Calculated properties

DFT (PBEsol) gives VNb2TaO8 [P2/m] (-1.5% biaxial strain in the (100) plane) a mean atomic volume of 11 Å³ per atom.
DFT (PBEsol) gives trigonal Cd4HgS5 [P3m1] ([0001] axis strained uniaxially by +1.6%) a calculated energy band gap of 0.5 eV.
rev-vdW-DF2 gives beta-Ge3N4 [P63/m] an E_f of -0.1 eV per atom. In experiments on Ge3N4 (phase not stated), the formation enthalpy is -0.0973 eV/atom (298 K).
GW (G₀W₀@PBE) gives quartz-type germanium oxide a calculated energy band gap of 6.0 eV. When it is measured, the band gap is 6.6 eV (hexagonal, quartz type).
r2SCAN meta-GGA predicts that tetragonal Ba2PbSn3O9 [P4/mmm] ([100] axis strained uniaxially by +3%) has an electron effective mass m* of 0.23 m0.
DFT (PBE) gives rhombohedral Hf5CN4 [R-3m] ((0001) biaxial strain, ε = -1.5%) a lattice strain perpendicular to the (0001) planes of 1.185 %.
DFT (PBEsol) gives tetragonal HfZrGeSiO8 [I-4] (under uniaxial strain of -2.4% in the [001] direction, other dimensions fixed) a calculated minimum direct band gap of 4.497 eV.
DFT (PBE) predicts that GeTiO4 [F-43m] has a mean atomic volume of 23 Å³ per atom.
PET-OMat-S (machine-learned potential) gives TaNbMo2As4 [Pm] (-2.4% biaxial strain in the (001) plane) a mean atomic volume of 17 Å³ per atom.
DFT (PBEsol) gives orthorhombic HfNbTi2O8 [Cmm2] ([100] axis strained uniaxially by -2%) a maximum first-shell bond length around oxygen of 2.066 Å and a mean strain normal to the load axis of 0.342 %.
revPBE predicts that cubic Na2CdPb [F-43m] has a D(E) averaged from about 0.2 eV below to about 0.2 eV above EF of 0.222 states/eV per atom.
DFT (PBE) predicts that monoclinic Pt3Se4Te2 [C2/m] (at 1 gigapascals) has an a of 6.737 Å, a cell length b of 11.66 Å, a c of 5.173 Å, a ρ_calc of 9.451 g/cc, an average nearest-neighbor distance ⟨dNN⟩ of 2.581 Å and a min. Pt–1NN distance of 2.554 Å.